1. Ga5AlP6 (P3m1), +0.5% uniaxial strain along [1-100]: HSE06@PBE theoretical direct gap E_g,dir 2.092 eV
2. In1 N4 Sc2 Y1 (P2/m, #10), [100], [010] shear strain component = +3%: r²SCAN+D3(BJ) theoretical direct gap E_g,dir 1.143 eV
3. Bi1 Nb1 O6 Pb2 (Pmm2, #25): GGA-PBE theoretical direct gap E_g,dir 1.941 eV
4. Bi1 Cl1 Te1, free-standing 2D crystal, uniaxial strain of -0.8% parallel to the shortest primitive vector: GGA-PBEsol theoretical direct gap E_g,dir 1.783 eV